DFT results

Formula  System  Method  Remark  Result
unsupported (0001) nanosheet of 6 cation layers taken from the wurtzite polymorph of ZnO (P6_3mc)  4 each of F⁻ and H⁺ adsorbed on the positive and negative surfaces, respectively, per 2×2 cell of 36 Å²  r2SCAN+rVV10  not checked against measurements; the relaxation didn't fully converge; without spin, though a triplet is lower in r2SCAN+rVV10  ⟨M–F⟩ bond length of 3-coordinated F at the positive polar (P⁺) termination 2.10 Å; mean Bader charge of 3-coordinate fluorine at the positively polarised face -0.74 e; ⟨M–O⟩ bond length of 4-coordinated O at the positive polar (P⁺) termination 2.04 Å; mean Bader charge of 4-coordinate oxygen at the positively polarised face -1.10 e
a free-standing (0001) film of 4 cation layers cut from hexagonal (P-3m1) La2O3  indexed on a 3.9 × 3.9 × 6.1 Å cell, 2×2 cell, with 3 HF taken up on each face per 53 Å² cell  r2SCAN+rVV10  not checked against measurements; the film left that phase as it relaxed, and what it became depends on the search; the phase may yet survive in DFT  mean d(F–cation) of interior F with 3 cation neighbours 2.61 Å; mean Bader charge of F bound to 3 cations inside the film -0.84 e; mean d(F–cation) of interior F with 5 cation neighbours 2.77 Å; mean Bader charge of F bound to 5 cations inside the film -0.84 e; mean bond length of OH bound to 4 cations (inside the film) 2.70 Å; mean Bader charge of OH bound to 4 cations (inside the film) -0.78 e